Computed values

Formula; Space group; System; Functional; Result
neptunyl(VI) fluoride (NpO2F2); R-3m, rhombohedral; +2% strain applied along the [11-20] axis; rVV10; softest optical mode frequency at q = 0 (negative if unstable) 86.00 1/cm
TiCrIrZn; F-43m, cubic; moments at tetrahedral angles; LDA; "average DOS within approximately ±0.4 eV of the Fermi level 0.674 states/eV per atom; maximum atom-resolved spin moment 2.478 μ_B; ΔE relative to the FM-initialised state 196.7 meV per Cr atom"
Hg3ZnS2Se2; P3m1, trigonal; +1% strain applied along the [1-100] axis; r²SCAN; "unit-cell parameter a 4.190 Å; lattice parameter c 13.89 Å; mass per unit volume 7.047 g cm⁻³; nearest-neighbor distance averaged over all atoms 2.526 Å; smallest first-neighbour distance of zinc 2.449 Å; distance from Zn to its farthest first-shell neighbor 2.503 Å"
Ga2Al3PAs4; Imm2; -; GW (G0W0 from PBEsol); computed band gap Eg 1.87 eV